First-principles data

HSE06-D3//r2SCAN+rVV10 run on AsH₃ on the siloxane-terminated α-quartz SiO₂(0001) surface, intact molecule, surface coverage 0.70 nm^-2 (remark: not checked against measurements) finished: adsorption energy (negative if bound) = -0.26 eV
r2SCAN+rVV10 run on 1,3-dimethylimidazol-2-ylidene adsorbed on β-Si3N4(0001) with 6.0 NH2 and 6.0 NH per nm², intact molecule, surface coverage 0.67 nm^-2 (remark: not checked against measurements) finished: adsorption energy (negative if bound) = -0.61 eV